Simulation summary

PBEsol gives monoclinic P21/c ZrO2 co-doped with Al (9.38%) and V (9.38%) on the cation sublattice (zero stress, one Zr26Al3V3O64 special quasirandom structure (SQS)) (remark: not checked against measurements) a shortest pseudocubic lattice parameter of 5.083 Å, a middle pseudocubic lattice parameter of 5.085 Å and a pseudocubic long-axis length of 5.336 Å.
CCSD(T)//ωB97X-D3(BJ) gives gaseous CHClI2 (name: chlorodiiodomethane) an ionisation energy (vertical) of 9.36 eV.
HSE06 on r²SCAN geometries predicts that an O atom (bonded to 1 In and 2 Ga; 2.86 Å from the defect) at interstitial H (charge -1; as H on metal; nearest metals Zn at 1.6 Å, Ga at 1.8 Å, Ga at 2.7 Å, Ga at 3.4 Å and Ga at 3.4 Å) in amorphous In-Ga-Zn oxide (In:Ga:Zn = 1:4:1) (remark: such values missed their lab check; a learned potential made the glass; usually not the lowest form at this charge) has a ¹⁷O quadrupole coupling constant (C_Q) of 5.92 MHz.
r2SCAN predicts that an O atom (bonded to 1 In, 1 Ga and 2 Zn; 3.15 Å from the defect) at interstitial H (charge +1; as a hydroxyl; nearest metals In at 2.6 Å, In at 2.6 Å, Zn at 2.8 Å, Ga at 3.0 Å and Ga at 3.0 Å) in low-density amorphous InGaZnO4 (5.53 g/cm³) (remark: such values missed their lab check; a learned potential made the glass) has a ¹⁷O quadrupole coupling constant (C_Q) of -2.22 MHz and an asymmetry ηQ of the quadrupole coupling tensor of 0.55.
r²SCAN+rVV10 predicts that a C atom (bonded to 3 H and C; one of 4 alike) of gaseous bis(1-dimethylamino-2-methyl-2-propoxo)nickel (Ni(dmamp)2) (isolated-molecule calculation) has a C–H bond length of 1.09 Å and a length of the C–C bond of 1.53 Å.
r²SCAN+rVV10 predicts that an F atom (bonded to Mo; one of 5 alike) of intact adsorbed MoF6 on amorphous HfO2 with a surface OH density of 6.7 nm⁻² (surface coverage 0.84 nm⁻²) (remark: one small patch, and a learned potential made the glass; partly dissociated, with a bond stretched by over 18%; a bond of the surface opens) has a F–Mo bond length of 1.89 Å and a height h above the top non-H atom of the adsorbate-free slab of 1.6 Å.
transition-state theory on optB88-vdW//r²SCAN+rVV10 predicts that butanethiol adsorbed on disordered RuO2 layer on Ru(0001), with 3.8 OH per nm² (a model of ruthenium's native oxide) (slab cell with a surface area of 1.57 nm²) (remark: not checked against measurements; its electronic state is in doubt; one patch of a glass that a learned potential made) has an Arrhenius activation energy of molecular desorption at 250 °C of 1.54 eV, a log10 of the first-order rate constant for molecular desorption in s⁻¹ at 150 °C of 0.4, a log10 of the first-order rate constant for molecular desorption in s⁻¹ at 250 °C of 3.9, a log10 of the first-order rate constant for molecular desorption in s⁻¹ at 350 °C of 6.3 and a log10 of the first-order rate constant for molecular desorption in s⁻¹ at 450 °C of 8.0.
r2SCAN gives an In atom (bonded to 6 O; 3.12 Å from the defect) at interstitial H (charge -1; as a hydroxyl; nearest metals In at 2.8 Å, In at 2.8 Å, In at 2.9 Å, In at 3.0 Å and In at 3.1 Å) in a-InGaZnO (In:Ga:Zn = 2:1:1) (remark: such values missed their lab check, which had only other elements; a learned potential made the glass; it may ionize in a larger cell; metals trap two of the electrons, and in HSE06 such forms are almost never as stable as charge +1; includes a lasting rearrangement of the glass) a ¹¹⁵In quadrupolar coupling constant C_Q of 345 MHz and an asymmetry ηQ of the quadrupole coupling tensor of 0.74.